* melt-quenched amorphous InGaZnO4 (quench rate 270 K/ps), In atom (bonded to 5 O at 2.02 to 2.23 Å), sample 4, generated by quenching, no defect introduced: r2SCAN with semicore states (remark: such values missed their lab check, which had only other elements; a learned potential made the glass; the sign means little, as η is near 1) C_Q(¹¹⁵In) 212 MHz